r2SCAN+rVV10 gives one Ne atom on free-standing graphene with a ten-atom hole (two fused rings) whose 8 rim atoms each carry one H (saddle-point configuration for penetration) (remark: within the noise) a harmonic wavenumber of the guest with the sheet held still (2nd highest mode) of 31 cm-1 and an imaginary wavenumber along the path with the sheet held still of 82 cm-1. transition-state theory on ωB97M-V//r2SCAN+rVV10 with a CCSD(T) cluster correction predicts that the reaction H(g) + Cl* → HCl(g) (abstraction by a radical) at a surface C atom at a step's edge on otherwise hydrogen-covered (0001) face of 4H-SiC with bilayer steps (neighbouring C site occupied by H, cell area 2.62 nm²) (remark: r2SCAN+rVV10 missed its lab check on barriers) has a log10 of the rate of crossing the barrier in s⁻¹ (from the gas at 1 Torr, per free site, 1100 °C) of 5.3 and a log10 of the rate of crossing the barrier in s⁻¹ (from the gas at 1 Torr, per free site, 1350 °C) of 5.4. scalar-relativistic r2SCAN predicts that a free pair of neutral phosphorus and indium atoms (lowest unrestricted SCF solution located) has an expectation value of S² (2 Å apart) of 2.01 and an expectation value of S² (2.2 Å apart) of 2.01. rev-vdW-DF2 on r2SCAN+rVV10 geometries predicts that the reaction Si-O + HCl → Si-Cl + H-O of one molecule with one Si-O bond in organosilicate glass (SiCOH) with one methyl group to each Si (modelled as Si22C22O33H66) (mean over 3 typical bonds) (remark: barely checked against measurements; the glass is a bond-switching model; probably about 0.2 eV too low, to judge by coupled cluster on molecules) has a transition-state energy (relative to the free gas and the empty glass) of 1.21 eV and an activation barrier (from the molecule's lowest state beside the bond) of 1.54 eV. rev-vdW-DF2 gives the reaction SiBrI* → SiI* + Br* on Si-terminated C54-TiSi2(111) (remark: this method missed its lab check; the saddle has no imaginary mode on a rigid slab) an activation barrier from the adsorbed reactant of 0.41 eV. HSE06 ΔSCF on r2SCAN geometries predicts that a N dopant on an O site adjacent to H at an interstitial site (N_{O}–H_{i}) in bixbyite yttrium oxide (charge 0, atom: Y with 5 O at 2.26 to 2.30 Å, 1 N at 2.31 Å and 1 H at 2.35 Å, 2.3 Å from the defect) (remark: such values missed their lab check, which had only other elements) has a core-level Y 3d binding-energy shift (relative to the same site in the perfect crystal) of -0.28 eV and a core-level Y 3d binding-energy shift (relative to the mean over Y's sites in the perfect crystal) of -0.30 eV. optB88-vdW//rev-vdW-DF2 gives CHC dissociation into CH and atomic C on the Al-terminated (001) surface of θ-CuAl2 (remark: not checked against measurements; the surface itself rearranges) a reaction energy (each species adsorbed separately) of -0.64 eV. HSE06 (partly with r2SCAN force constants) + T-matrix and Boltzmann transport gives a Se dopant on an As site (Se_{As}) in gallium arsenide (q = +1, without phonon-carrier scattering) (remark: the same calculation in r2SCAN missed its lab check on dopants that give free carriers; the defect's scattering is probably a little low) a lattice thermal conductivity at 300 K (1e17 defects/cm³) of 46.2 W/(m K), a lattice thermal conductivity at 300 K (1e18 defects/cm³) of 46.1 W/(m K), a lattice thermal conductivity at 300 K (1e19 defects/cm³) of 45.6 W/(m K), a lattice thermal conductivity at 300 K (1e20 defects/cm³) of 41.2 W/(m K) and a lattice thermal conductivity at 300 K (1e21 defects/cm³) of 25.8 W/(m K).